Cu5FeSc4Ga2O13 [P-6m2] | r2SCAN+U | density: 4.97 g/cm³ | energy above competing phases: 47 meV/atom
WOI2 [P-1] | r2SCAN+rVV10 | formation energy: -0.87 eV per atom